First-principles data

PbFe2S3 in Cmcm by DFT-PBE -> net spin moment 0.34 μ_B/atom
(110) rock-salt rubidium bromide surface in Fm-3m, 9.7 Å slab by PBE+D3 -> theoretical Eg (direct) 3.830 eV; vs measured: bulk RbBr (Fm-3m): band gap 7.7 eV (single crystal)
Ga4AlP4As in Imm2, (100) surface, 3.9 Å film by DFT-PBEsol -> ⟨dNN⟩ 2.300 Å, height difference between the highest and lowest nuclei in the film 3.209 Å, shortest interatomic contact 2.278 Å
zinc-blende ZnS in F-43m, neutral S vacancy, 32-atom cell, Zn-rich by DFT-PBE -> E_form 1.99 eV
monoclinic ScInAlGaN4 in P2/m by DFT (LDA) (remark: doubtful: it includes the strain energy of another functional's geometry) -> ScInAl2N4–ScInGa2N4 mixing energy (P2/m endmembers as reference) 13.20 meV/atom
2H-WSSe, freestanding sheet, 3L by PBE+D3(BJ) -> energy of cleavage 0.67 J/m²
orthorhombic CaZnCu4 in Cmmm by revPBE (remark: doubtful: it includes the strain energy of another functional's geometry) -> CaZn5–CaCu5 mixing energy (P6/mmm endmembers as reference) -23.99 meV/atom
(110) tetragonal Co2PdNi2 surface in I4mm, 3.5 Å slab by DFT-r2SCAN -> theoretical bandgap 0.00 eV
monoclinic W3MoS4Te4 in Pm, Br_S defect (site 2 of 4), substituted fraction x = 1/8 by PBE+D3(BJ) -> DOS within ~0.4 eV of EF 0.319 states/eV per atom
Rb2CdCl4 in I4/mmm by DFT-PBE -> ΔHf -1.68 eV per atom
(111) cubic tellurium surface in Pm-3m, 10.9 Å slab by DFT (LDA) (remark: doubtful) -> work function 5.46 eV; vs measured: Te (phase not stated): work function 4.95 eV (listed as electronic, not thermal, work function)
hexagonal WMoS2Te2 in P-6m2, neutral Mo_Te defect, -1.6% biaxial strain in the (0001) plane of the ordered structure, 24-atom supercell, referenced to the pure elements by rVV10 -> E_form 2.89 eV
CsICl2 in R-3m, (11-20) surface, 15.0 Å film by DFT (LDA) -> surface formation energy 0.14 J/m²
orthorhombic magnesium selenate in Cmcm, vanadium-on-selenium substitution, substituted fraction x = 1/6 by DFT-r2SCAN -> net magnetic moment of the simulation cell (spin only) 1 μ_B, largest atomic spin magnetic moment 0.217 μ_B
KAgLi2Ta2Nb2O12 in R3 by MACE-MPA-0 (machine-learned potential) -> G_Hill 33.01 GPa, Hill Young's modulus EH 85.97 GPa, c11 140.3 GPa, c12 27.01 GPa, c13 36.99 GPa, c33 174.3 GPa
orthorhombic CoCuSi2 in Pmn2_1 by DFT-PBE -> average volume per atom 12.6 Å³ per atom
GeBiTe2 in P2/m by DFT-PBE -> DOS within ~0.2 eV of EF 0.501 states/eV per atom, mean Fermi velocity ⟨vF⟩ 7.770 10⁵ m/s
monoclinic HfZrSe4 in C2/m, freestanding sheet, 3L by DFT-PBEsol -> ionisation energy 5.45 eV
tetragonal Pt2CuAl in P4/mmm, neutral V_Cu defect, 32 atoms per supercell by DFT-PBE -> DOS within ~0.4 eV of EF 0.273 states/eV per atom
CdI2-type hafnium diselenide, Nb_Hf defect, substituted fraction x = 1/9 by B3LYP -> net magnetic moment of the simulation cell (spin only) 1.001 μ_B, largest atomic spin magnetic moment 0.568 μ_B
tetragonal PZT 50/50 in P4mm by DFT (LDA) -> average volume per atom 13.0 Å³ per atom
A15 Mo3Al in Pm-3n, neutral H interstitial, 32-atom cell, Mo-rich by PET-OMAD-S (machine-learned potential) -> E_form 0.43 eV
(11-20) rhombohedral HgZnS2 surface in R3m, 4.0 Å slab by PET-OMat-S (machine-learned potential) -> surface formation energy 0.17 J/m²
hexagonal NaBeSb in P6_3/mmc, B_Be defect, -1.6% biaxial strain in the (0001) plane, 1/8 doping by DFT-r2SCAN -> theoretical E_LUMO − E_HOMO 0.000 eV